DFT results

| crystal | space group | case | method | remark | isotropic hyperfine coupling constant of ⁵⁹Co [MHz] | ⁵⁹Co anisotropic HFCC T (A_∥ = a_iso + 2T) [MHz] |
|---|---|---|---|---|---|---|
| alpha-aluminium oxide | R-3c | Co in an interstitial position, charge 0, spin 1/2, about C1 symmetry, nucleus: Co with 4 O at 1.91 to 2.24 Å and 1 Al at 2.07 Å, part of the defect and with the most spin | DD-PBE0 on HSE06 geometries | transition-metal guests' couplings missed their lab check; this charge is never the stable one; the orbital term is left out, and may be large | -616 | -159 |